Calculated properties

BiLaNa2Se4 (space group No. 10); r2SCAN; direction-averaged optical dielectric constant 6.887; mean long-wavelength refractive index 2.624
AuBaInZn (space group No. 160); PBEsol (remark: without LO-TO splitting); highest phonon wavenumber at q = 0 (without LO–TO splitting) 166 cm⁻¹
Hg2InRbSe4 (space group No. 23), on the lattice of CsHg2InSe4; RS-DDH; calculated VBM–CBM gap 2.82 eV
MgPd5 (space group No. 65), +1.2% biaxial strain in the (001) plane; HSE06; mean density of states in a window of roughly ±0.2 eV centred on EF 0.615 states/eV per atom; E_strain 1.578 meV/atom; mean in-plane stress (negative in compression) 1.241 GPa
ordered Ba0.5Sr0.5Mg2Ag3 (space group No. 191); HSE12s; atomic volume 24.2 A^3/atom
Ge2HfO8Si (space group No. 65); PBEsol; atomic volume 9.8 A^3/atom
Al2MgO4 spinel (space group No. 227), +0.8% uniaxial strain along [110]; r2SCAN; density ρ 3.572 g/cc; ⟨dNN⟩ 1.917 Å; shortest Al–neighbor distance in the first coordination shell 1.912 Å; maximum first-shell bond length around aluminum 1.923 Å; mean strain normal to the load axis -0.212 % [observed: unstrained Al2MgO4 (spinel, Fd-3m): density = 3.57 g/cm³ (polycrystal, Raytran spinel)]
ordered Ga0.5Al0.5P (space group No. 115); PBEsol; lowest optical phonon frequency at Γ (imaginary shown as negative) 116.5 cm⁻¹; mean κ_lat (T = 300 K) 46.40 W/m·K; κph(300 K) perpendicular to the c axis 48.99 W/m·K; lattice thermal conductivity κL along c at room temperature 41.22 W/m·K; average lattice thermal conductivity of the isotopically pure crystal at room temperature 47.48 W/m·K
HfTiTe4 (space group Imm2); r2SCAN; atomic volume 30.6 A^3/atom
ordered Sn0.375Ge0.25Si0.375 (space group No. 156), at 1.5 GPa; OFR2; calculated VBM–CBM gap 0.00 eV
Ruddlesden-Popper Ba2O4Zr (space group No. 139), at 3 GPa; r2SCAN+D3(BJ) (remark: without LO-TO splitting); highest phonon wavenumber at q = 0 (without LO–TO splitting) 552 cm⁻¹
Cu2GeO2 (space group No. 15); PBEsol; static k value 25.0
LaSi2Y (space group No. 38); PET-OMat-S (machine-learned potential); lowest optical phonon frequency at Γ (imaginary shown as negative) 129.9 cm⁻¹
Cu3PS4 (space group No. 215); PET-MAD-S 1.6 (machine-learned potential); enthalpy of formation -0.36 eV/atom
AuKS (space group No. 63); r2SCAN; isotropic shear modulus μ (Hill approximation) 8.48 GPa; Young's modulus E in the Hill approximation 22.08 GPa; Hill-averaged Poisson ratio 0.302; speed of sound (longitudinal, polycrystalline) 2.358 km s⁻¹; shear sound speed (polycrystalline) 1.255 km s⁻¹
Ga5PdSc (space group No. 123); LDA; mean density of states in a window of roughly ±0.2 eV centred on EF 0.329 states/eV per atom